At the HSE06 ΔSCF on r²SCAN geometries level, a Ga atom (with a share of the trapped electrons; neighbours O at 1.86, 1.90 and 1.94 Å; nearest metal Ga at 2.46 Å; 5.19 Å from the defect) at an O vacancy holding one H (charge -1; as H on metal; the missing O was bonded to 2 In and 2 Zn; nearest metals In at 2.0 Å, Zn at 2.0 Å, In at 2.5 Å, Zn at 2.8 Å and Ga at 3.6 Å) in amorphous InGaZnO4 (remark: not checked against measurements; a learned potential made the glass; it may ionize in a larger cell; metals trap two of the electrons, and in HSE06 such forms are almost never as stable as charge +1; without the cell's charged background, about 0.2 eV higher per unit of positive charge) shows a core-level Ga 2p binding-energy shift (relative to its element's mean in the defect-free film) of -0.92 eV.